DFT results

- monoclinic HfO₂ (P2₁/c, No. 14), Nb at the Hf position neighboring La at the Hf position, charge -1, spin 1/2, about C1 symmetry, nucleus: O with 1 Hf at 2.01 Å, 1 Nb at 2.02 Å and 1 La at 2.39 Å, 2.02 Å from the atom with the most spin: DD-PBE0 on HSE06 geometries isotropic ¹⁷O hyperfine coupling a 3.21 MHz, axial ¹⁷O hyperfine coupling b (A∥ = a + 2b) -5.04 MHz, quadrupole coupling eQVzz/h of ¹⁷O -2.11 MHz, net spin on the atom (in its Voronoi cell) 0.041 electrons
- hafnon (HfSiO₄), B at the Si position neighboring Al at the Si position, charge -1, spin 1/2, about Cs symmetry, nucleus: O with 1 Al at 1.73 Å and 2 Hf at 2.04 to 2.15 Å, 2.77 Å from the atom with the most spin, mean of 2 alike: PBEsol on HSE06 geometries isotropic ¹⁷O hyperfine coupling a -2.02 MHz, axial ¹⁷O hyperfine coupling b (A∥ = a + 2b) -6.33 MHz, net spin on the atom (in its Voronoi cell) 0.039 electrons
- ordered Hf₀.₅Zr₀.₅O₂ (Pc, No. 7), Hf-site vacancy neighboring W at the Hf position, polar orthorhombic phase, Hf and Zr in alternate (001) planes, charge -3, spin 1/2, about C1 symmetry, nucleus: O with 1 W at 2.02 Å, 2 Zr at 2.15 to 2.26 Å and 1 Hf at 2.37 Å, 2.02 Å from the atom with the most spin: PBEsol on HSE06 geometries isotropic ¹⁷O hyperfine coupling a 1.88 MHz, axial ¹⁷O hyperfine coupling b (A∥ = a + 2b) -3.72 MHz, quadrupole coupling eQVzz/h of ¹⁷O -2.55 MHz, net spin on the atom (in its Voronoi cell) 0.032 electrons
- monoclinic ZrO₂ (P2₁/c, No. 14), Si at the Zr position neighboring Si at the Zr position, charge +1, spin 1/2, about C1 symmetry, nucleus: O with 1 Si at 1.65 Å and 2 Zr at 2.18 to 2.72 Å, 2.13 Å from the atom with the most spin: DD-PBE0 on HSE06 geometries isotropic ¹⁷O hyperfine coupling a -68.4 MHz, axial ¹⁷O hyperfine coupling b (A∥ = a + 2b) -58.1 MHz, quadrupole coupling eQVzz/h of ¹⁷O 5.21 MHz, net spin on the atom (in its Voronoi cell) 0.348 electrons
- sapphire (Al₂O₃), Si at the Al position neighboring Ca at the Al position, charge +1, spin 1/2, about C1 symmetry, nucleus: O with 4 Al at 1.84 to 1.98 Å, 2.8 Å from the atom with the most spin: HSE isotropic ¹⁷O hyperfine coupling a -3.40 MHz, axial ¹⁷O hyperfine coupling b (A∥ = a + 2b) -4.18 MHz, quadrupole coupling eQVzz/h of ¹⁷O 2.23 MHz, field-gradient asymmetry η 0.60, net spin on the atom (in its Voronoi cell) 0.022 electrons, net s spin on the atom (in its PAW sphere) 0.001 electrons
- MgO, Ga at the Mg position neighboring Ga at the Mg position, charge -1, spin 1/2, about C2h symmetry, nucleus: O with 5 Mg at 2.01 to 2.15 Å and 1 Ga at 2.23 Å, 2.23 Å from the atom with the most spin, mean of 4 alike: r²SCAN on HSE06 geometries (remark: this charge is never the stable one; in a test radical the isotropic part was over 25% off the all-electron value) isotropic ¹⁷O hyperfine coupling a -54.7 MHz, axial ¹⁷O hyperfine coupling b (A∥ = a + 2b) -7.53 MHz
- beta-Ga₂O₃ (C2/m, No. 12), Rh at the Ga position, charge +1, spin 1/2, on the Ga site with 6 O at a mean 2.00 Å, about Cs symmetry, nucleus: O with 3 Ga at 1.90 to 2.13 Å and 1 Rh at 1.98 Å, 1.98 Å from the atom with the most spin: r²SCAN on HSE06 geometries (remark: in a test radical the isotropic part was over 25% off the all-electron value) isotropic ¹⁷O hyperfine coupling a -3.68 MHz, axial ¹⁷O hyperfine coupling b (A∥ = a + 2b) -5.19 MHz